Computed values

aqueous-phase [MoCl₃(OH)(H₂O)₂], six-coordinate octahedral, total spin 1 by B3LYP-D4/C-PCM with no outer waters → shortest bond length from Mo to Cl 2.365 Å, longest bond length from Mo to Cl 2.380 Å, bond length from Mo to hydroxide 1.874 Å, shortest bond length from Mo to water 2.206 Å, longest bond length from Mo to water 2.289 Å
aqueous [MoCl5(H2O)]⁻, octahedral, triplet by B3LYP-D4/C-PCM with no outer waters → shortest bond length from Mo to Cl 2.380 Å, longest bond length from Mo to Cl 2.386 Å, bond length from Mo to water 2.229 Å
aqueous [MoCl2(OH)(H2O)3], octahedral, quartet by B3LYP-D4/C-PCM with no outer waters → shortest bond length from Mo to Cl 2.451 Å, longest bond length from Mo to Cl 2.458 Å, bond length from Mo to hydroxide 2.017 Å, shortest bond length from Mo to water 2.181 Å, longest bond length from Mo to water 2.245 Å